Calculated properties

When the reaction Ir(cod)(Cp)* → Ir(cyclo[CCH2CH2CHCHCH2CH2CH])(Cp)* + H* on Ir(211) precovered with 7.7 CO per nm² (1.82 nm² cell, cod: 1,5-cyclooctadiene) is calculated with harmonic transition-state theory on r2SCAN+rVV10//rev-vdW-DF2 (remark: the same calculation in rev-vdW-DF2 missed its lab check on clean surfaces' barriers; may be too fast, as any rise to the separated fragments isn't counted), the log10 of the forward rate coefficient in s⁻¹ at 200 °C is 7.5, the log10 of the forward rate coefficient in s⁻¹ at 300 °C is 8.5 and the log10 of the forward rate coefficient in s⁻¹ at 400 °C is 9.1.
When polar orthorhombic (Pca21) ZrO2 with Si on 3.12% of the cation sites and Ce on 3.12% of the cation sites (fully relaxed, one Zr30SiCeO64 SQS, uniform switching through the tetragonal P4_2/nmc structure) is calculated with r2SCAN+rVV10, the saddle-point volume per cation site is 34.22 Å^3 and the calculated band gap (at the transition state) is 2.44 eV.
When HCOOH* → COOH* + H* on Ru(0001) precovered with 1.3 cod nm⁻² (1.59 nm² cell, cod: 1,5-cyclooctadiene) is calculated with RPBE//rev-vdW-DF2 (remark: any barrier to entering the layer is left out), the transition-state energy relative to the gas-phase reactant is 0.48 eV.
We ran r2SCAN on N on O's site next to Si on Al's site in alpha-Al2O3 in R-3c (charge +1, C1 symmetry, atom: the defect's Si, with 5 O and 1 N as neighbours) and found that its Einstein frequency along the stiffest axis (all other atoms fixed) is 574 cm-1, its single-atom vibrational frequency along the axis of intermediate stiffness with all other atoms frozen is 507 cm-1 and its Einstein-oscillator wavenumber ν̃_E for one atom vibrating along its axis of smallest force constant in an otherwise rigid lattice is 478 cm-1.
We ran PBEsol on the band of the symmetric C-H stretch of CH3 bonded to N (5 modes per cell) at the reacting site after the step La-O-H* + Hf(NMe2)4 → La-O-Hf(NMe2)3* + HNMe2 (earlier: LaCp3 binds at O-H and loses Cp as CpH, then H2O replaces the grafted group's Cp with OH, releasing CpH (twice)) on low-cristobalite SiO2(101) (single-silanol coverage: 4.9 nm⁻²) (cell area 1.6 nm²) (remark: not checked against measurements; another conformer than in r2SCAN+rVV10; other bonds also changed, which the equation doesn't show; the product may have lower forms; rough, from few k-points) and found that its IR intensity per cell summed over both in-plane directions is 480 km/mol.
When the (N_i + S_N) complex in wurtzite gallium mononitride in P63mc, No. 186 (charge-state-specific ground-state geometry) is calculated with HSE06 (remark: the pair may not be bound; not checked against measurements), the ε(+1/0) − E_VBM at ΔV/V = -1.5% (hydrostatic) is 1.075 eV, the ε(+1/0) − E_VBM at ΔV/V = +1.5% (hydrostatic) is 1.081 eV, the thermodynamic transition level ε(+1/0) relative to the valence band maximum under -2% biaxial strain in the (001) plane is 1.040 eV, the thermodynamic transition level ε(+1/0) relative to the valence band maximum under +2% biaxial strain in the (001) plane is 0.989 eV, the (+1/0) charge transition level above the VBM at -1% strain under uniaxial stress along [100], most favorable defect orientation is 1.023 eV and the (+1/0) charge transition level above the VBM at +1% strain under uniaxial stress along [100], most favorable defect orientation is 1.080 eV.
When polar orthorhombic (Pca21) ZrO2 with Y on 12.5% of the cation sites and W on 6.25% of the cation sites (zero external stress, one special quasi-random Zr26Y4W2O64 cell, domain-wall-free switching with interchange of the spacer and polar layers) is calculated with r2SCAN+rVV10, the mean anion shift relative to the cation sublattice is 0.525 Å and the effective charge per anion over the polarization reversal path is -1.96 e.
When a C atom (bonded to H and 2 C, and to 2 W of the surface; C-C 1.46 to 1.47 Å, C-surface W 2.43 to 2.45 Å; one of 2 alike) of intact adsorbed PhSH on clean (110) surface of tungsten (coverage = 0.88/nm2) is calculated with r2SCAN ΔSCF on r2SCAN+rVV10 geometries (remark: not checked against measurements; at best metastable, as a reacted form is lower), the core-level C 1s binding-energy shift (relative to C bonded to H and 2 C in gaseous PhSH, which has several such atoms, after adding the adsorbate-free surface's work function) is -0.63 eV, the initial-state part of the C 1s shift (relative to C bonded to H and 2 C in gaseous PhSH, which has several such atoms, after adding the adsorbate-free surface's work function) is 2.17 eV and the final-state (screening) part of the C 1s shift (relative to C bonded to H and 2 C in gaseous PhSH, which has several such atoms, after adding the adsorbate-free surface's work function) is -2.80 eV.
When an O atom (bonded to 2 Ga and 1 Zn; 3.95 Å from the defect) at interstitial H (charge -1; as H on metal; nearest metals Ga at 1.5 Å, Zn at 2.2 Å, Ga at 2.7 Å, Ga at 3.2 Å and Zn at 3.7 Å) in amorphous GaZnO_x (Ga/Zn = 2/1) is calculated with HSE06 on r2SCAN geometries (remark: such values missed their lab check; a learned potential made the glass; usually not the lowest form at this charge), the ¹⁷O C_Q is -5.23 MHz.
We ran r2SCAN on O_C in cubic carbon (C) in Fd-3m, No. 227 (M_tot = 1 μ_B at q = +1, M_tot = 0 μ_B at q = 0) (remark: the spin is unsure; may be a broken-symmetry spin state) and found that its configuration coordinate displacement ΔQ for the +1/0 transition is 1.51 amu^½ Å and its largest atom displacement on changing charge state, +1/0 is 0.27 Å.
We ran ωB97M-V//r2SCAN+rVV10 on the reaction Hf* + 4 Cl* + 3 Htfac(g) → Hf vacancy + HfCl(tfac)3(g) + 3 HCl(g) (tfac = trifluoroacetylacetonate) at a top Hf atom (originally bonded to 4 O and 3 Cl) on chlorinated monoclinic HfO2(-111), with 9.2 Cl per nm² (1.31 nm² cell) (remark: r2SCAN+rVV10 missed its lab check on which materials etch; includes the strain of a crowded layer; may include a rearrangement of the surface) and found that its overall reaction energy per removed atom is 0.50 eV.
When the reaction Mo((CH3)3CN)2Cl2* → Mo(CH3C(CH2)(CH3)N)((CH3)3CN)Cl2* + H* on Mo(110) precovered with 6.8 Cl per nm² (1.75 nm² cell) is calculated with optB88-vdW//rev-vdW-DF2 (remark: the same calculation in rev-vdW-DF2 missed its lab check on clean surfaces' barriers; a ligand has nearly left the adsorbed molecule), the reaction barrier measured from the adsorbed reactant is 1.01 eV.
When cleavage through a sheet of La on Cu sites in the (100) plane of Cu in Fm-3m (3.92 La per nm² or 1 per 4 primitive cells of the plane, neutral cell, cut between atomic planes 1.79 Å apart) is calculated with r2SCAN+rVV10 on r2SCAN geometries (remark: the same calculation in r2SCAN missed its lab check), the segregation energy per La atom from the bulk to the relaxed fracture surface (negative for an embrittler) is -3.61 eV and the change in relaxed work of separation ΔW_sep/W_sep,0 relative to the pure crystal is -55.6 %.
We ran r2SCAN+rVV10 on r2SCAN geometries on one impact of a neutral 25 eV Ne atom on rearranged amorphous Si3N4 with NH2 and NH groups (incident along the normal, aimed at a point 0.1 Å from the highest Si atom, on a line that passes 0.60 Å from H 0.7 Å above the top and 0.66 Å from N at the top, slab at 0 K) (remark: not checked against measurements; a longer run might end differently; one trajectory, not a mean; a learned potential made the glass) and found that its E_final − E_initial (relaxed slab + outgoing species at rest vs. untouched slab + free projectile) is 6.45 eV.
We ran r2SCAN on substitutional carbon (C_O) with additional hydrogen near the a-SiO2/a-InGaZnO4 heterointerface (1.2 Å deep in a-SiO2, measured from interface 1) (remark: one site in one model; a nearby site is lower; a lower state of another sort isn't counted; includes a wider rearrangement of the stack; the passivant doesn't stay bonded at the defect; not checked against measurements) and found that its H binding energy at fixed charge state q = +3 (free-atom reference, positive = bound) is 4.00 eV.
When solid Cr(C10H12O)(CO)3 (C10H12O has SMILES OC1CCCc2ccccc21) (P21/c molecular crystal with 8 formula units in the primitive unit cell) is calculated with rev-vdW-DF2 (remark: this method missed its lab check on differences between like compounds; this functional's sublimation energies depend on the pseudopotentials), the magnitude of the static lattice energy (vibrations neglected) is 131.2 kJ mol⁻¹, the approximate solid-to-gas enthalpy change at 298 K (static energy change − 2RT) is 126.2 kJ mol⁻¹, the rigid-molecule static sublimation energy (in-crystal molecular geometry) is 153.9 kJ mol⁻¹ and the ΔE_relax (isolated molecule, crystal geometry → optimized geometry) is -22.8 kJ mol⁻¹.
When an O atom (bonded to 1 In and 2 Ga at 1.87 to 2.16 Å) (the lower in coupling of 2 such) in amorphous InGaO_x (In/Ga = 1/5) (quenched sample no. 7, free of defects) is calculated with HSE06 on r2SCAN geometries (remark: such values missed their lab check; a learned potential made the glass), the ¹⁷O C_Q is -5.53 MHz.
When Sb_B next to an adsorbed H atom in freestanding single-layer h-BN is calculated with HSE06 (remark: depends on the cell's size; not checked against measurements), the formation energy when neutral (from solid Sb, H2 gas and α-B) is 5.17 eV.
We ran r2SCAN-D4//ωB97X-D3(BJ) on the exchange reaction WBr5(g) + Al(CH3)2Cl(g) → WBr4Cl(g) + Al(CH3)2Br(g) (remark: not checked against measurements; strong spin-orbit coupling is left out) and found that its enthalpy of reaction at 298 K is 0.5 kJ mol⁻¹.
When an O atom (bonded to 4 In; 3.90 Å from the defect) at an O vacancy holding one H (charge -1; as H on metal; the missing O was bonded to 3 In; nearest metals In at 1.7 Å, In at 1.9 Å, In at 2.2 Å, In at 3.3 Å and In at 3.7 Å) in amorphous In2O3 is calculated with HSE06 on r2SCAN geometries (remark: such values missed their lab check; a learned potential made the glass; the structure isn't a minimum in HSE06; it may ionize in a larger cell; metals trap two of the electrons, and in HSE06 such forms are almost never as stable as charge +1), the ¹⁷O C_Q is 2.97 MHz.
We ran r2SCAN+rVV10 on a regular Si-N bond near the interface of nitrided SiO2 on the polar faces of 4H-SiC (0.3 Å into the amorphous SiO2 from interface 1, the Si face, (0001), of 4H-SiC against nitrided SiO2, total charge 0, reaction: Si-N + HF → Si-F + H-N) (remark: one path at one site in one model; an end point may not be fully relaxed; more than one step, with one saddle converged; not checked against measurements) and found that its barrier height for the reverse reaction is 0.80 eV.
When an In atom (bonded to 7 O at 2.07 to 2.47 Å) in amorphous InGaO_x (In/Ga = 2/1) (quenched sample no. 8, free of defects) is calculated with HSE06 on r2SCAN geometries (remark: such values missed their lab check, which had only other elements; a learned potential made the glass; the sign means little, as η is near 1), the ¹¹⁵In C_Q is -261 MHz.
We ran G0W0@ωB97X-D3(BJ)//ωB97X-D3(BJ) on gaseous SiCl3(OAc) (name: (acetato)trichlorosilane) and found that its electron binding energy of occupied level 1, numbered downward from the highest with degenerate levels taken together is 11.3 eV, its electron binding energy of occupied level 2, numbered downward from the highest with degenerate levels taken together is 12.0 eV, its electron binding energy of occupied level 3, numbered downward from the highest with degenerate levels taken together is 12.2 eV, its electron binding energy of occupied level 4, numbered downward from the highest with degenerate levels taken together is 12.3 eV, its electron binding energy of occupied level 5, numbered downward from the highest with degenerate levels taken together is 12.8 eV and its electron binding energy of occupied level 6, numbered downward from the highest with degenerate levels taken together is 13.0 eV.
When an O atom (bonded to 4 In; 2.93 Å from the defect) at an O vacancy holding one H (charge +1; as H on metal; the missing O was bonded to 2 In, 1 Ga and 1 Zn; nearest metals Ga at 1.8 Å, Zn at 2.3 Å, In at 2.6 Å, In at 2.9 Å and In at 3.1 Å) in amorphous phase of In-Ga-Zn-O with 3:1:1 cation stoichiometry is calculated with HSE06 on r2SCAN geometries (remark: such values missed their lab check; a learned potential made the glass), the ¹⁷O C_Q is 1.95 MHz.